DFT results

Formula  Symmetry  System  Theory  Remark  Result
Hf3SnO8  P2  electrons  r2SCAN+SOC  -  thermoelectric power at 900 K and a carrier density of 1e+18 cm⁻³ -671 μV/K; thermoelectric power at 900 K and a carrier density of 1e+19 cm⁻³ -473 μV/K; thermoelectric power at 900 K and a carrier density of 1e+20 cm⁻³ -280 μV/K; thermoelectric power at 900 K and a carrier density of 1e+21 cm⁻³ -120 μV/K
Ga2Cu2Te3Se  No. 5  -  r2SCAN+SOC  The undoped crystal's own electrons and holes change the coefficient by 10 μV/K or more up to 10¹⁹ per cm³ at 900 K, and the second set's often at heavier doping and lower temperature too. Those values hang on the gap, and on giving electrons and holes the same relaxation time. r2SCAN usually makes a gap too narrow. HSE06 gives these bands a gap of 1.19 eV  intrinsic electron or hole concentration at room temperature 3e+13 cm⁻³; intrinsic electron or hole concentration at 600 K 3.9e+16 cm⁻³; intrinsic electron or hole concentration at 900 K 7.3e+17 cm⁻³
γ-InSe  No. 160  conduction electrons  r2SCAN+SOC  -  thermoelectric power at 600 K and a carrier density of 1e+18 cm⁻³ -318 μV/K; thermoelectric power at 600 K and a carrier density of 1e+19 cm⁻³ -143 μV/K; thermoelectric power at 600 K and a carrier density of 1e+20 cm⁻³ -52 μV/K
Al2SnB2O6F2  No. 141  -  r2SCAN  -  Δa/a (%) per 1% ΔV/V 0.17; percentage lattice strain Δc/c at 1% volume dilatation 0.66
AlLiP2S6  No. 15  at 600 K  r2SCAN+rVV10  -  size of cubic forces relative to harmonic forces in per cent for classical thermal motion 22; percentage of the inverse lifetime of heat-carrying phonons due to four-phonon collisions 13; percentage contribution of tunneling to thermal conductivity 17
La2YAgS5  Cmc21  -  r2SCAN  -  RMS atomic displacement (Ag, a axis, 298 K) 0.187 Å; Ag rms displacement from equilibrium along b, ⟨u_b²⟩^(1/2), at 298 K 0.248 Å; root-mean-square displacement of silver along the c axis at 298 K 0.131 Å; RMS atomic displacement (La, a axis, 298 K) 0.092 Å; La rms displacement from equilibrium along b, ⟨u_b²⟩^(1/2), at 298 K 0.089 Å; root-mean-square displacement of lanthanum along the c axis at 298 K 0.095 Å
La2OS2  Pnma  at 600 K  r2SCAN  -  phonon thermal conductivity along the a axis 0.85 W/mK; phonon thermal conductivity along b 2.5 W/mK; lattice thermal conductivity κl in the c direction 1.4 W/mK
SrAgScF6  P-31c  -  r2SCAN  -  centre of the most intense infrared absorption band 440 1/cm; band strength A of the most intense IR absorption 1154 km/mol; total IR intensity 2643 km/mol; highest infrared-active longitudinal optical mode frequency 550 1/cm
Ga4HgAs4S  No. 160  conduction electrons  r2SCAN+SOC  The undoped crystal's own electrons and holes change the coefficient by 10 μV/K or more up to 10¹⁸ per cm³ at 900 K, and the second set's often at heavier doping and lower temperature too. Those values hang on the gap, and on giving electrons and holes the same relaxation time. r2SCAN usually makes a gap too narrow. HSE06 gives these bands a gap of 1.01 eV  thermoelectric power at room temperature and a carrier density of 1e+18 cm⁻³ -140 μV/K; thermoelectric power at room temperature and a carrier density of 1e+19 cm⁻³ -44 μV/K
Hf2Pd2AlBi  I-42d  holes  HSE06+SOC  -  thermoelectric power at room temperature and a carrier density of 1e+18 cm⁻³ 603 μV/K; thermoelectric power at room temperature and a carrier density of 1e+19 cm⁻³ 406 μV/K; thermoelectric power at room temperature and a carrier density of 1e+20 cm⁻³ 216 μV/K; thermoelectric power at room temperature and a carrier density of 1e+21 cm⁻³ 64 μV/K
rubidium zirconium fluoride Rb2ZrF6  No. 164  conduction electrons  r2SCAN+SOC  The electrons are so heavy that they may hop rather than move in bands, which the calculation assumes  maximum S²σ/τ at room temperature 7.4 ×10¹⁰ W/(m K² s); maximum S²σ/τ at 600 K 8.9 ×10¹⁰ W/(m K² s); maximum S²σ/τ at 900 K 7.4 ×10¹⁰ W/(m K² s)
Zn2(PO4)(OH)  P-1  holes  r2SCAN+SOC  -  thermoelectric power at room temperature and a carrier density of 1e+18 cm⁻³ 727 μV/K; thermoelectric power at room temperature and a carrier density of 1e+19 cm⁻³ 528 μV/K; thermoelectric power at room temperature and a carrier density of 1e+20 cm⁻³ 331 μV/K; thermoelectric power at room temperature and a carrier density of 1e+21 cm⁻³ 143 μV/K
calcium magnesium zinc oxide CaMg6ZnO8  No. 123  at 600 K  r2SCAN  -  size of cubic forces relative to harmonic forces in per cent for classical thermal motion 18; percentage of the inverse lifetime of heat-carrying phonons due to four-phonon collisions 17
orthorhombic MgGeN2  No. 33  -  r2SCAN  -  frequency of the strongest Raman-active phonon 596 1/cm; area % of the strongest Raman peak 52; scattering efficiency of the most intense Raman band 170 ×10⁻⁹ per cm per sr; total Raman scattering efficiency 320 ×10⁻⁹ per cm per sr; average ion-clamped dielectric constant 4.64
LiGeNbO5  No. 62  -  r2SCAN  -  minimum germanium–oxygen bond distance d_min 1.74 Å; minimum niobium–oxygen bond distance d_min 1.80 Å; minimum lithium–oxygen bond distance d_min 2.01 Å
bismuth indium tin selenide Bi3InSn2Se8  No. 12  -  r2SCAN+SOC  The undoped crystal's own electrons and holes change the coefficient by 10 μV/K or more up to 10²⁰ per cm³ at 300 K, up to 10²⁰ at 600 K and up to 10²¹ at 900 K, and the second set's often at heavier doping and lower temperature too. Those values, of which some even have their sign reversed, hang on the gap, and on giving electrons and holes the same relaxation time. r2SCAN usually makes a gap too narrow. HSE06 gives these bands a gap of 0.08 eV  intrinsic S at room temperature -67 μV/K; intrinsic S at 600 K -61 μV/K; intrinsic S at 900 K -56 μV/K
MnInAlSe4  I-4  at 600 K  r2SCAN+rVV10  -  size of cubic forces relative to harmonic forces in per cent for classical thermal motion 28; percentage of the inverse lifetime of heat-carrying phonons due to four-phonon collisions 20; percentage contribution of tunneling to thermal conductivity 5
ordered Sr0.2Ca0.8O  No. 12  -  r2SCAN  -  pressure shift rate of the highest-frequency vibrational mode 4.3 cm-1/GPa; γi of the highest-frequency mode 0.99; minimum mode Grüneisen parameter for frequencies at or above 50 cm-1 0.88; bulk modulus 110 GPa
SrHI  No. 129  conduction electrons  r2SCAN+SOC  -  thermoelectric power at 900 K and a carrier density of 1e+18 cm⁻³ -655 μV/K; thermoelectric power at 900 K and a carrier density of 1e+19 cm⁻³ -458 μV/K; thermoelectric power at 900 K and a carrier density of 1e+20 cm⁻³ -266 μV/K; thermoelectric power at 900 K and a carrier density of 1e+21 cm⁻³ -119 μV/K
H-type La2Si2O7  No. 2  conduction electrons  r2SCAN+SOC  The electrons are so heavy that they may hop rather than move in bands, which the calculation assumes  thermoelectric power at 900 K and a carrier density of 1e+18 cm⁻³ -930 μV/K; thermoelectric power at 900 K and a carrier density of 1e+19 cm⁻³ -732 μV/K; thermoelectric power at 900 K and a carrier density of 1e+20 cm⁻³ -533 μV/K; thermoelectric power at 900 K and a carrier density of 1e+21 cm⁻³ -334 μV/K
calcium titanium sulfide CaTiS3  No. 62  p-type carriers  r2SCAN+SOC  The undoped crystal's own electrons and holes change the coefficient by 10 μV/K or more up to 10¹⁸ per cm³ at 600 K and up to 10¹⁹ at 900 K, and the second set's often at heavier doping and lower temperature too. Those values, of which some even have their sign reversed, hang on the gap, and on giving electrons and holes the same relaxation time. r2SCAN usually makes a gap too narrow. HSE06 gives these bands a gap of 1.00 eV  thermoelectric power at room temperature and a carrier density of 1e+18 cm⁻³ 374 μV/K; thermoelectric power at room temperature and a carrier density of 1e+19 cm⁻³ 200 μV/K; thermoelectric power at room temperature and a carrier density of 1e+20 cm⁻³ 92 μV/K; thermoelectric power at room temperature and a carrier density of 1e+21 cm⁻³ 47 μV/K
lanthanum zinc oxide La2ZnO4  No. 62  at 300 K  r2SCAN  -  frequency below which phonons contribute 50% of κL 40 1/cm; frequency below which phonons contribute 90% of κL 121 1/cm
defect chalcopyrite Al2CdSe4  No. 82  -  r2SCAN+rVV10  -  constant-volume specific heat capacity at 298 K 0.331 kJ/(kg K)
samarium nickel germanide SmNiGe3  No. 65  -  r2SCAN  -  superconducting gap Δ neglecting 4f magnetic moments 0.059 meV; London penetration length excluding 4f moments 58 nm; ξ (no 4f moments) 1700 nm; renormalized Sommerfeld coefficient γ0(1 + λep) 4.1 mJ/(K² mol of formula units); N_↑(EF) + N_↓(EF) 0.24 per eV per atom; plasma frequency ωp 4.0 eV